Simulation summary

Zn4SSe2Te (P4/mmm) was studied in DFT (LDA) (remark: doubtful: it includes the strain energy of another functional's geometry), where its ΔEf equals -0.34 eV atom⁻¹. Within DFT-HSE06, Rh3In (I4/mmm) (remark: doubtful: it includes the strain energy of another functional's geometry) is found to have a ΔEf of -0.31 eV atom⁻¹. CoPtB2 (Amm2) was studied in DFT-r2SCAN, where its ΔEf equals -0.04 eV atom⁻¹. VMoP2 (Pmm2) (1 + 1 superlattice) was studied in OFR2 (remark: doubtful: it includes the strain energy of another functional's geometry), where its ΔEf equals -0.77 eV atom⁻¹. Within DFT-r2SCAN, GaAl2B2N5 (R3m) is found to have a ΔEf of -1.00 eV atom⁻¹. Zr4CN3 (Amm2) was studied in SevenNet-l3i5 (machine-learned potential), where its ΔEf equals -1.07 eV atom⁻¹. LiAgZnSiSe3Te (P1) was studied in r2SCAN+SOC, where its ΔEf equals -0.62 eV atom⁻¹. Pt7Sn (Fm-3m) was studied in DFT-HSE06, where its ΔEf equals -0.26 eV atom⁻¹. Within SevenNet-0 (machine-learned potential), In2Pd3Zn (P4/mmm) is found to have a ΔEf of -0.53 eV atom⁻¹. LaYO4 (Cm) was studied in BLYP, where its ΔEf equals -3.10 eV atom⁻¹. Within vdW-DF2, K2PbHgCl6 (R3) is found to have a ΔEf of -1.53 eV atom⁻¹. Within DFT-r2SCAN, Sc2In3AlN6 (Cmmm) is found to have a ΔEf of -0.81 eV atom⁻¹. YWN3 (Pm) was studied in DFT-PBEsol, where its ΔEf equals -1.10 eV atom⁻¹. Within DFT (LDA), Pt3Se4S4 (R3) (remark: doubtful: it includes the strain energy of another functional's geometry) is found to have a ΔEf of -0.24 eV atom⁻¹. BaPdTe2O6 (C2/c) was studied in DFT-r2SCAN, where its ΔEf equals -1.48 eV atom⁻¹. NbPt2S2Se4 (P3m1) was studied in mBEEF (remark: doubtful: it includes the strain energy of another functional's geometry), where its ΔEf equals -0.53 eV atom⁻¹. PdRhCo3 (Cmmm) was studied in PET-OMat-S (machine-learned potential), where its ΔEf equals 0.07 eV atom⁻¹. VTaNb (P3m1) was studied in PBEsol+SOC (remark: doubtful: it includes the strain energy of another functional's geometry), where its ΔEf equals 0.06 eV atom⁻¹. Within PBEsol+SOC, MoAu3 (P63/mmc) (remark: doubtful: it includes the strain energy of another functional's geometry) is found to have a ΔEf of 0.34 eV atom⁻¹. CaMgIn (I4/mmm) was studied in DFT-PBEsol, where its ΔEf equals -0.31 eV atom⁻¹. KRb3Br4F4 (Amm2) was studied in SevenNet-l3i5 (machine-learned potential), where its ΔEf equals -1.88 eV atom⁻¹. ScCd2 (P6/mmm) was studied in DFT-HSE06, where its ΔEf equals -0.27 eV atom⁻¹. Au2Cu2Sn (I4mm) was studied in DFT (LDA), where its ΔEf equals -0.01 eV atom⁻¹. distrontium stannate (Sr2SnO4) (P21/m) was studied in MACE-MPA-0 (machine-learned potential), where its ΔEf equals -2.38 eV atom⁻¹.